DFT results

crystal; space group; case; functional; remark; result
NaTlBaO3; C2/c; (10-1) slab; r²SCAN; -; VBM depth below vacuum 4.83 eV
TbMgGa3; Cmcm; (010) slab; r²SCAN; -; surface energy σ 0.78 J/m^2
CuGa2AsTe2; I-4m2; -; HSE; -; cell volume per atom 26.0 Å3/atom
Na2Zn2Mo2O9; P-3c1; -; HSE; -; computed Eg 3.79 eV
Ho4SiTe3; Cmmm; -; r²SCAN+rVV10; -; cell volume per atom 27.4 Å3/atom
InSiS3; P-31m; -; HSE06 with spin-orbit coupling; -; computed Eg 2.10 eV
SrGaAs; Pnma; (001) slab; r²SCAN; on (001), next to Ga and Sr; "kinetic barrier to dissociation of surface-bound H2 with the r2SCAN meta-GGA 0.36 eV; H2 dissociation barrier starting from the gas-phase molecule at the r2SCAN level 0.265 eV; r2SCAN saddle-point energy for H2 dissociation 0.26 eV"
SmZn2Ga2; I4/mmm; -; r²SCAN; -; cell volume per atom 18.3 Å3/atom
Bi2MgO4; C2/m; -; DD-RSH-CAM with spin-orbit coupling; -; computed excess of the smallest direct bandgap over the fundamental bandgap at the DD-RSH-CAM level 0.50 eV
GeCl; R-3m; -; r²SCAN; -; net magnetization 0.00 μB per atom
kyawthuite (BiSbO4); -; -; an optimally tuned hybrid (PBE-based, with a spin-orbit correction); -; computed Eg^dir − Eg (optimally tuned hybrid) 0.09 eV
UNi2Sn; Fm-3m; -; r²SCAN; -; net magnetization 0.00 μB per atom
ScMgAu2Si2; P-6m2; -; r²SCAN; -; compression modulus 112 GPa
Ta2WRe; Fm-3m; (331) surface; r²SCAN; -; vacuum work function 4.44 eV
AgMnP2S6; C2; -; r²SCAN+rVV10; -; formation energy -0.45 eV/atom
Ca3La2YAg3F18; P3; -; PBE0; -; "theoretical density 5.19 g/cm^3; energy relative to competing phases 7 meV/atom"
sulvanite Cu3NbS4; -; neutral vacant S site, at the S-rich extreme; r²SCAN; -; formation energy E_f 4.11 eV
Sc5HfN4; C2/m; (001) surface; r²SCAN; -; vacuum work function 3.52 eV
CdSc2S4 thiospinel; -; -; r²SCAN; -; cell volume per atom 22.3 Å3/atom
Hf16Ti16BC31; P4/mmm; spin-paired calculation; r²SCAN; -; cell volume per atom 11.4 Å3/atom
CaMg14FeSi8O32; P-1; -; r²SCAN+U; -; formation energy -3.10 eV/atom
Mg2HgCdSe4; I-42m; -; r²SCAN+rVV10; -; "elongation of the equilibrium morphology 1; degree of flatness of the equilibrium particle shape 1.16; largest {hkl} Wulff area fraction 52 %; mean surface energy of the equilibrium morphology 0.50 J/m^2; 5 nm particle formation energy -0.843 eV/atom; sphericity of the Wulff shape 0.91"
Ag2InBSe4; I-4; (101) slab; r²SCAN+rVV10; -; surface energy σ 0.40 J/m^2
tetragonal NaTaO3; -; -; r²SCAN+rVV10, without spin-orbit coupling, over all directions; -; conduction-band effective mass 0.46 m0